Computed values

germanium adatom on tungsten (211) by DFT (PBEsol) (remark: not checked against measurements) -> energy change on adsorbing an isolated atom on the surface (negative if bound) -5.960 eV
wurtzite GaN in P63mc, As on N's site next to Fe on Ga's site, in its lowest form at each charge by HSE06 hybrid DFT (remark: not checked against measurements) -> CTL (0/-1) referenced to the valence band edge, cell volume changed hydrostatically by -1.5% 2.674 eV, CTL (0/-1) referenced to the valence band edge, cell volume changed hydrostatically by +1.5% 2.623 eV, (0/-1) charge transition level above the VBM at -2% biaxial strain in the (001) plane 2.622 eV, (0/-1) charge transition level above the VBM at +2% biaxial strain in the (001) plane 2.511 eV, Fermi level above E$_{V}$ at which the stable charge state changes between 0 and -1, for the lowest-energy defect orientation at -1% strain under uniaxial stress along [100] 2.603 eV, Fermi level above E$_{V}$ at which the stable charge state changes between 0 and -1, for the lowest-energy defect orientation at +1% strain under uniaxial stress along [100] 2.607 eV
fluorinated alpha-Al$_{2}$O$_{3}$(0001), 15.3 F/nm², ligand transfer F* + SiCl(CH3)3 → Cl* + SiF(CH3)3, which hands Cl to a top Al atom (originally bonded to 3 O and 3 F), 1.37 nm² slab cell by ωB97M-V//r2SCAN+rVV10 (remark: r2SCAN+rVV10 missed its lab check on barriers; a lower path may exist; a surface atom is also pulled from its site) -> intrinsic activation energy (relative to the adsorbed reactant) 2.70 eV, energy of the transition state relative to the isolated reactants 2.35 eV, reverse activation barrier relative to an intermediate 2.57 eV, E$_{a}$,overall (largest rise from any state to a later one, incl. desorption) 2.72 eV
anatase-phase TiO$_{2}$ with 1 Ti replaced by Sc and 1 O replaced by Cl in a cell of 16 formula units, most stable of the arrangements considered, mechanically free, symmetry Pm by r2SCAN+rVV10 (remark: not checked against measurements) -> shortest lattice parameter 3.785 angstrom, length of the intermediate cell axis 3.835 angstrom, longest lattice parameter 9.608 angstrom, volume per formula unit 34.86 Å3, greatest distance of any atom from its ideal site 0.89 angstrom